{"formula": "Cu at the coincidence interface of Ru(0001) with N-terminated wurtzite AlN(000-1)", "case": "one solute atom per 0.76 nm², matched at 4:3 surface cells, rotated by 30°, AlN strained by 0.5% and 0.5%", "xc": "GGA-PBEsol", "remark": "not checked against measurements; an idealized interface, with no sites tried inside the AlN", "energy change on moving the solute from a substitutional site in bulk Ru to the most stable segregation site [eV]": -0.67}
{"formula": "NiAl", "sg": "Pm-3m", "case": "free-standing 0.79 nm diameter [100] nanowire, 12 atoms per repeat, as Al6Ni6, 300 K, current along the wire, by projection on atomic spheres", "xc": "r²SCAN", "remark": "magnetic here, unlike the bulk, perhaps spuriously; functionals differ widely on its moments; its moments gain little, and may vanish with more k-points", "relative contribution of under-coordinated atoms to the ballistic conductance [%]": 83.0}